SevenNet-l3i5 (machine-learned potential) gives magnesium tin zinc oxide (Mg2SnZnO4) (space group Cmmm) a ΔEf of -1.70 eV/atom.
GGA-PBE gives the Nb-Co compound Nb3Co8 (space group C2/m) a ΔEf of -0.09 eV/atom.
r²SCAN predicts that ZrNbN2 (space group P-6m2) has a ΔEf of -1.57 eV/atom.
r²SCAN predicts that AgAsO3 (space group R-3c) has a ΔEf of -0.74 eV/atom.